Computed values

DFT (r2SCAN) run on La12Co5Bi (Immm) finished: spin contribution to the total magnetic moment with SOC = 0.23 μB per formula unit
r2SCAN+U run on Na9U3Si4O20F2 (P2/m) finished: spin contribution to the total magnetic moment with SOC = 0.93 μB per formula unit